Compound & Symmetry & Method & Computed band gap [eV] \\
\hline
CaAu2O4 & I41/a & GW (G₀W₀@r²SCAN) & 3.4 \\
Ac$_6$NpO$_{12}$ & R-3, rhombohedral & r²SCAN+U & 2.7 \\
Ca$_2$AgHgF$_8$ & P-1, triclinic & HSE06 & 3.1 \\
C$_{15}$H$_{15}$F$_2$N$_3$O$_4$S & P-1, triclinic & HSE06 & 2.9 \\
Cs$_3$ScU$_2$Se$_6$ & C2/m, monoclinic & HSE06 & 0.8 \\
CmPSe$_4$ & P-1, triclinic & HSE06 & 2.0 \\
MnGa$_3$ & Pnma, orthorhombic & HSE06 & 0.0 \\
La$_2$Cu$_6$Si$_3$ & P-62m, hexagonal & r2SCAN & 0.0 \\